[GGA-PBEsol] monoclinic ordered Ge0.5Si0.5O2 in Cc, No. 9, (001) plane strained biaxially by -0.8% (remark: doubtful): directionally averaged hole effective mass (harmonic mean) = 3.914 m_e
[GGA-PBEsol] HfTiO4 in Pc: directionally averaged hole effective mass (harmonic mean) = 1.237 m_e
[r²SCAN] monoclinic ordered Na0.5Li0.5YSe2 in Cm, No. 8, lattice fixed to that of NaLiY2S4: directionally averaged hole effective mass (harmonic mean) = 0.406 m_e
[GGA-PBEsol] fluorite CdF2 in Fm-3m, -4.5% uniaxial strain along [110], other dimensions held (remark: doubtful): directionally averaged hole effective mass (harmonic mean) = 2.758 m_e, strain energy = 14.95 meV/atom
[r²SCAN] tetragonal NbAsO5 (niobium oxide arsenate) in P4/nmm, No. 129 (remark: doubtful): directionally averaged hole effective mass (harmonic mean) = 2.457 m_e
[GGA-PBE] rhombohedral AlGaO6Zn3 in R3m, No. 160, uniaxial [0001] strain of -3%: directionally averaged hole effective mass (harmonic mean) = 1.136 m_e
[AM05] monoclinic ordered In0.5Ga0.375Al0.125N in Pm, No. 6: directionally averaged hole effective mass (harmonic mean) = 0.250 m_e
[LDA] Mg2Ge2N3Cl3 in R3, +1.2% biaxial strain in the (10-10) plane (remark: doubtful): directionally averaged hole effective mass (harmonic mean) = 0.867 m_e
[rSCAN] tetragonal Al2BaHfO6 in P4/mmm, No. 123: directionally averaged hole effective mass (harmonic mean) = 2.027 m_e
[GGA-PBEsol] monoclinic AlGa2GdO6 in Cm, No. 8, lattice fixed to that of InGa2AlO6 (remark: doubtful): directionally averaged hole effective mass (harmonic mean) = 2.045 m_e
[LAK] tetragonal Na4O4Ru in I4/m, No. 87: directionally averaged hole effective mass (harmonic mean) = 4.375 m_e, maximum atom-resolved spin moment = 1.307 Bohr magnetons
[GGA-PBE] monoclinic CdO6Zn5 in Cm, No. 8, uniaxial [100] strain of +1%: directionally averaged hole effective mass (harmonic mean) = 0.297 m_e, strain energy = 0.368 meV/atom, applied uniaxial stress (σ > 0 for tension) = 1.020 GPa
[GGA-PBE] monoclinic ordered PbS0.25Se0.5Te0.25 in C2/m, No. 12, uniaxial [010] strain of -1% (remark: doubtful): directionally averaged hole effective mass (harmonic mean) = 0.113 m_e
[GLLB-SC] Bi2ScSbSe2Te4, sheet, +1.5% biaxial strain in its plane: directionally averaged hole effective mass (harmonic mean) = 1.096 m_e
[optB88-vdW] trigonal ordered W0.5Mo0.5Se0.25Te1.75 in P3m1, No. 156, (0001) plane strained biaxially by -2%: directionally averaged hole effective mass (harmonic mean) = 0.713 m_e, strain energy = 10.50 meV/atom, mean in-plane normal stress in the tension-positive convention = -3.277 GPa
[r²SCAN] AlN2P, 2D sheet, in-plane strain: -0.8%, biaxial (remark: doubtful): directionally averaged hole effective mass (harmonic mean) = 1.693 m_e